Simulation summary

| Formula | System | Method | Remark | Result |
|---|---|---|---|---|
| substitutional Ni at the Cu site 1.0 Å below the Al-terminated θ-CuAl₂(001) surface | - | rev-vdW-DF2 | this method missed its lab check on pure metals | E_f(Ni_Cu) referenced to solid Cu and FM bulk Ni -1.01 eV; segregation energy ΔE_seg referenced to a like site 3.5 Å beneath the surface (negative values favour this site) -0.01 eV |
| substitutional B on the Ti site 4.2 Å below the Si-terminated C49-TiSi₂(021) surface | axes a < c < b, B relaxes off the site | BEEF-vdW on rescaled rev-vdW-DF2 geometries | the same calculation in rev-vdW-DF2 missed its lab check on pure metals; the real surface would probably be partly covered by its own adatoms; metastable, as a structure with a displaced host atom lies lower | E_subst for B replacing Ti, with μ(B) = E(BH₃, gas) − (3/2)E(H₂, gas) and μ(Ti) = E(solid Ti) per atom 3.54 eV |